Cu (space group Fm-3m, #225), self-supporting film (orientation (100), thickness 2.32 nm), decomposed using atomic-sphere projections, conduction along [011] at 300 K, film of 13 atomic planes / DFT-r2SCAN / proportion of the total ballistic conductance G_bal in atomic plane 7, counting from the top 7.8 %
CoSi2 (space group Fm-3m, #225), self-supporting film (orientation (111), thickness 1.23 nm), 12 atomic planes, both surfaces ending in Si 0.77 Å above the adjacent Co plane as cut, ordered H overlayer adsorbed on the upper surface at 8.2 atoms nm⁻², current in the [10-1] direction at 300 K, from atomic-sphere projections / DFT-r2SCAN / ballistic conductance projected onto layer 6 from the top (Si), normalised to the total 2.5 % / ballistic conductance projected onto layer 7 from the top (Si), normalised to the total 2.6 % / ballistic conductance projected onto layer 8 from the top (Co), normalised to the total 21.1 % / ballistic conductance projected onto layer 9 from the top (Si), normalised to the total 2.8 % / ballistic conductance projected onto layer 10 from the top (Si), normalised to the total 3.7 % / ballistic conductance projected onto layer 11 from the top (Co), normalised to the total 26.9 %
Mo (space group Im-3m), free-standing 0.95 nm thick (100) film, 6 atomic layers, 300 K, current along [001], by projection on atomic spheres / DFT-r2SCAN / proportion of the total ballistic conductance G_bal in atomic plane 1, counting from the top 31.1 % / proportion of the total ballistic conductance G_bal in atomic plane 2, counting from the top 7.7 % / proportion of the total ballistic conductance G_bal in atomic plane 3, counting from the top 11.2 %
AlNi (space group Pm-3m, #221), self-supporting film (orientation (100), thickness 1.29 nm), thickness 9 atomic layers, two Al-terminated surfaces, T = 300 K, I ∥ [010], resolved by atomic-sphere weights / DFT-r2SCAN / ballistic conductance projected onto layer 1 from the top (Al), normalised to the total 3.7 % / ballistic conductance projected onto layer 2 from the top (Ni), normalised to the total 22.8 % / ballistic conductance projected onto layer 3 from the top (Al), normalised to the total 2.0 % / ballistic conductance projected onto layer 4 from the top (Ni), normalised to the total 20.5 % / ballistic conductance projected onto layer 5 from the top (Al), normalised to the total 1.9 %
Rh (space group Fm-3m), free-standing 0.66 nm thick (111) film, 3 atomic layers, with 8 N atoms/nm² adsorbed in an ordered layer on the top face, 300 K, current along [10-1], by projection on atomic spheres / DFT-r2SCAN (remark: magnetic here, unlike the bulk, perhaps spuriously; functionals differ widely on its moments; the adsorbed layer is unstable against desorbing as molecules) / relative contribution of adsorbed nitrogen to the ballistic conductance 1.7 % / proportion of the total ballistic conductance G_bal in atomic plane 1, counting from the top 24.7 % / proportion of the total ballistic conductance G_bal in atomic plane 2, counting from the top 36.7 % / proportion of the total ballistic conductance G_bal in atomic plane 3, counting from the top 36.9 %
TiSi2 (space group Fddd, #70), self-supporting film (orientation (001), thickness 1.7 nm), a shortest and c longest, 8 atomic planes, 5.1 O adatoms per nm² in an ordered array on the upper surface, 300 K, current ∥ [1-10], atomic-sphere projection / DFT-r2SCAN / relative contribution of adsorbed oxygen to the ballistic conductance 0.8 % / ballistic conductance projected onto layer 1 from the top (Ti + Si), normalized to the total 17.5 % / ballistic conductance projected onto layer 2 from the top (Ti + Si), normalized to the total 11.7 % / ballistic conductance projected onto layer 3 from the top (Ti + Si), normalized to the total 11.3 % / ballistic conductance projected onto layer 4 from the top (Ti + Si), normalized to the total 10.2 % / ballistic conductance projected onto layer 5 from the top (Ti + Si), normalized to the total 10.3 %
Co (space group Fm-3m, #225), self-supporting film (orientation (111), thickness 2.2 nm), decomposed using atomic-sphere projections, conduction along [10-1] at 300 K, film of 11 atomic planes / DFT-PBEsol / proportion of the total ballistic conductance G_bal in atomic plane 1, counting from the top 8.8 % / proportion of the total ballistic conductance G_bal in atomic plane 2, counting from the top 7.5 % / proportion of the total ballistic conductance G_bal in atomic plane 3, counting from the top 10.1 % / proportion of the total ballistic conductance G_bal in atomic plane 4, counting from the top 8.8 % / proportion of the total ballistic conductance G_bal in atomic plane 5, counting from the top 10.3 % / proportion of the total ballistic conductance G_bal in atomic plane 6, counting from the top 8.9 %
AlIr (space group Pm-3m, #221), suspended 1.47 nm diameter [100]-oriented nanowire, 38-atom Al19Ir19 repeat unit, axial transport at 300 K, atomic-sphere projection / DFT-r2SCAN / ballistic conductance fraction at undercoordinated sites 68.0 %
AlRu (space group Pm-3m, #221), self-supporting film (orientation (111), thickness 3.01 nm), thickness 35 atomic layers, two Al-terminated surfaces, T = 300 K, I ∥ [10-1], resolved by atomic-sphere weights / DFT-r2SCAN / ballistic conductance projected onto layer 13 from the top (Al), normalised to the total 0.2 % / ballistic conductance projected onto layer 14 from the top (Ru), normalised to the total 5.4 % / ballistic conductance projected onto layer 15 from the top (Al), normalised to the total 0.2 % / ballistic conductance projected onto layer 16 from the top (Ru), normalised to the total 5.9 % / ballistic conductance projected onto layer 17 from the top (Al), normalised to the total 0.2 % / ballistic conductance projected onto layer 18 from the top (Ru), normalised to the total 6.2 %
Al (space group Fm-3m, #225), suspended 0.76 nm diameter [110]-oriented nanowire, 8 atoms per unit cell, T = 300 K, transport along the wire axis, projected onto atomic spheres / DFT-r2SCAN (remark: another spin state competes) / ballistic conductance fraction at undercoordinated sites 91.0 %
AlRh (space group Pm-3m, #221), suspended 0.95 nm diameter [100]-oriented nanowire, 16-atom Al8Rh8 repeat unit, axial transport at 300 K, atomic-sphere projection / DFT-r2SCAN / ballistic conductance fraction at undercoordinated sites 78.0 %
TaAs (space group I41md, #109), suspended 1.64 nm diameter [100]-oriented nanowire, 42-atom Ta21As21 repeat unit, axial transport at 300 K, atomic-sphere projection / DFT-r2SCAN (remark: partly reconstructed from the ideal cut; magnetic here, unlike the bulk, perhaps spuriously; functionals differ widely on its moments; its moments gain little, and may vanish with more k-points; the k-mesh may miscount a channel) / ballistic conductance fraction at undercoordinated sites 58.0 %
NiSi (space group Pnma, #62), self-supporting film (orientation (010), thickness 1.17 nm), thickness: 7 atomic layers, top-side adsorbate: ordered F at 3.5 atoms/nm², temperature: 300 K, transport direction: [100], partitioning: atomic-sphere projection / DFT-r2SCAN / relative contribution of adsorbed fluorine to the ballistic conductance 0.4 % / ballistic conductance projected onto layer 1 from the top (Ni + Si), normalized to the total 16.1 % / ballistic conductance projected onto layer 2 from the top (Ni + Si), normalized to the total 12.9 % / ballistic conductance projected onto layer 3 from the top (Ni + Si), normalized to the total 12.7 % / ballistic conductance projected onto layer 4 from the top (Ni + Si), normalized to the total 12.8 % / ballistic conductance projected onto layer 5 from the top (Ni + Si), normalized to the total 12.7 %
CuAl2 (space group I4/mcm), free-standing 0.57 nm thick (110) film, 5 atomic layers, both faces Al-terminated and cut 1.35 Å above the next Al layer, with 4.9 O atoms/nm² adsorbed in an ordered layer on the top face, 300 K, current along [001], by projection on atomic spheres / DFT-r2SCAN / relative contribution of adsorbed oxygen to the ballistic conductance 7.7 % / ballistic conductance projected onto layer 1 from the top (Al), normalised to the total 9.7 % / ballistic conductance projected onto layer 2 from the top (Al), normalised to the total 7.1 % / ballistic conductance projected onto layer 3 from the top (Cu), normalised to the total 48.0 % / ballistic conductance projected onto layer 4 from the top (Al), normalised to the total 10.9 % / ballistic conductance projected onto layer 5 from the top (Al), normalised to the total 16.6 %
PtSi (space group Pnma), free-standing 0.72 nm thick (010) film, 4 atomic layers, 300 K, current along [100], by projection on atomic spheres / DFT-r2SCAN / ballistic conductance projected onto layer 1 from the top (Pt + Si), normalized to the total 29.3 % / ballistic conductance projected onto layer 2 from the top (Pt + Si), normalized to the total 20.7 %
TaN (space group P-6m2, #187), self-supporting film (orientation (11-20), thickness 1.76 nm), decomposed using atomic-sphere projections, conduction along [0001] at 300 K, film of 12 atomic planes / DFT-r2SCAN (remark: magnetic here, unlike the bulk, perhaps spuriously) / ballistic conductance projected onto layer 1 from the top (Ta + N), normalized to the total 26.5 % / ballistic conductance projected onto layer 2 from the top (Ta + N), normalized to the total 12.5 % / ballistic conductance projected onto layer 3 from the top (Ta + N), normalized to the total 5.0 % / ballistic conductance projected onto layer 4 from the top (Ta + N), normalized to the total 2.4 % / ballistic conductance projected onto layer 5 from the top (Ta + N), normalized to the total 2.2 % / ballistic conductance projected onto layer 6 from the top (Ta + N), normalized to the total 1.3 %